Simulation summary

CuCd6InO8 [No. 111], Na dopant on a Cd site (site 3 of 3), 1 in 12; N12; mean density of states in a window of roughly ±0.4 eV centred on E_F 0.243 states/eV per atom; spin polarisation near the Fermi level -51.21 %; total spin magnetic moment of the cell 1.314 μB; largest local magnetic moment (spin contribution) 0.399 μB
TiMnFe2Ir2Al2 [No. 115], Ga dopant on a Fe site, 1 in 8; DFT (r2SCAN) (remark: doubtful); mean density of states in a window of roughly ±0.4 eV centred on E_F 0.471 states/eV per atom; spin polarisation near the Fermi level 30.27 %; total spin magnetic moment of the cell 14.21 μB; largest local magnetic moment (spin contribution) 3.444 μB
TaNbVW, (110)-cut slab, about 11 Å thick, with Mo for the outermost Nb; HSE12s; calculated VBM–CBM gap 0.00 eV
In4Se3S [No. 164], neutral Se vacancy defect (site 2 of 3), 48-atom cell, from the pure elements; rVV10; formation energy E_f 2.05 eV
α-K2Bi8Se13, As dopant on a Bi site (site 2 of 4), 1 in 16; DFT (r2SCAN); calculated largest energy gap near the Fermi level 1.109 eV; calculated HOMO-LUMO gap 1.109 eV [measured: undoped K2Bi8Se13 (β, P21/m): optical gap 0.59 eV (infrared absorption)]
InBi (indium bismuthide) [No. 129], (101) slab, 13.8 Å film; SevenNet-l3i5 (machine-learned potential); surface energy per unit area 0.24 J m⁻²
La6Sn2NO [Fm-3m], C substituting for N, 1 in 4; DFT (r2SCAN); a-axis lattice constant 10.19 Å; average distance from the dopant site to its 6 nearest neighbors 2.544 Å; relative variation of the volume per atom 0.834 %
SrCrF5 [No. 15], O dopant on a F site (site 3 of 3), 1 in 20; r2SCAN+rVV10; ΔE_sub 2.84 eV